Calculated properties

* tetragonal RbMgAgTe₂ (I4̄m2), uniaxial [001] strain of +1%: r2SCAN cell length a 4.542 Å, lattice constant c 15.75 Å, mass density 4.832 g/cm³, mean nearest-neighbor separation 3.067 Å, minimum distance from Te to its nearest neighbors 2.861 Å, maximum distance from Te to its first-shell neighbors 2.861 Å
* CaO3 (Aea2), +1% biaxial strain in the (001) plane: r2SCAN cell length a 5.713 Å, lattice parameter b 6.141 Å, lattice constant c 5.553 Å, mass density 3.003 g/cm³, mean nearest-neighbor separation 1.681 Å, minimum distance from Ca to its nearest neighbors 2.382 Å
* rhombohedral RuAgBi₂O₆ (R3): PBEsol cell length a 5.765 Å, lattice constant c 14.39 Å, mass density 8.697 g/cm³, mean nearest-neighbor separation 2.062 Å
* MgZn2S3 (P3m1): r2SCAN cell length a 3.868 Å, lattice constant c 9.505 Å, mass density 3.388 g/cm³, mean nearest-neighbor separation 2.348 Å, minimum distance from Mg to its nearest neighbors 2.399 Å, maximum distance from Mg to its first-shell neighbors 2.449 Å
* Ti4CoCu3 (P4mm): r2SCAN cell length a 4.310 Å, lattice constant c 5.960 Å, mass density 6.617 g/cm³, mean nearest-neighbor separation 2.526 Å
* body-centered cubic V: PBEsol cell length a 2.958 Å, mass density 6.536 g/cm³, mean nearest-neighbor separation 2.562 Å; vs experimental value: a = 3.02 Å (cubic), density 6.1 g/cm³ (293 K)
* trigonal GaAl₅PAs₅ (P3m1): r2SCAN cell length a 3.980 Å, lattice constant c 19.65 Å, mass density 3.759 g/cm³, mean nearest-neighbor separation 2.433 Å, minimum distance from P to its nearest neighbors 2.384 Å, maximum distance from P to its first-shell neighbors 2.415 Å
* Sc2InN3 (Immm), -1.6% biaxial strain in the (010) plane: r2SCAN cell length a 3.186 Å, lattice parameter b 4.625 Å, lattice constant c 9.489 Å, mass density 5.861 g/cm³, mean nearest-neighbor separation 2.220 Å, minimum distance from N to its nearest neighbors 2.195 Å